* alpha-alumina, (Zr_Al + N_O) complex, charge -1, spin 1/2, about C1 symmetry, nucleus: O with 3 Al at 1.80 to 1.95 Å and 1 Zr at 2.09 Å, 2.09 Å from the atom with the most spin: DFT-HSE06 principal ¹⁷O hyperfine value (smallest in size) 5.51 MHz, principal ¹⁷O hyperfine value (middle in size) 6.00 MHz, principal ¹⁷O hyperfine value (largest in size) -13.7 MHz, core-polarization part of the isotropic ¹⁷O hyperfine coupling 3.55 MHz
* monoclinic ZrO2 (P21/c), N on O's site next to Sc on Zr's site, charge -1, spin 1/2, on the O site with 4 Zr at a mean 2.21 Å, about C1 symmetry, nucleus: O with 3 Zr at 2.05 to 2.18 Å, 2.83 Å from the atom with the most spin: DFT-HSE06 (remark: this charge is never the stable one) principal ¹⁷O hyperfine value (smallest in size) -2.48 MHz, principal ¹⁷O hyperfine value (middle in size) -2.59 MHz, principal ¹⁷O hyperfine value (largest in size) -16.9 MHz, core-polarization part of the isotropic ¹⁷O hyperfine coupling 3.80 MHz
* HfO2 (Pca21), F on O's site next to N on O's site, charge +1, spin 1/2, on the O site with 3 Hf at a mean 2.10 Å and the O site with 3 Hf at a mean 2.10 Å, about C1 symmetry, nucleus: O with 3 Hf at 2.03 to 2.17 Å, 2.63 Å from the atom with the most spin: DFT-HSE06 (remark: the electron may be partly the host's own) principal ¹⁷O hyperfine value (smallest in size) -8.62 MHz, principal ¹⁷O hyperfine value (middle in size) -8.66 MHz, principal ¹⁷O hyperfine value (largest in size) -32.2 MHz, core-polarization part of the isotropic ¹⁷O hyperfine coupling 6.32 MHz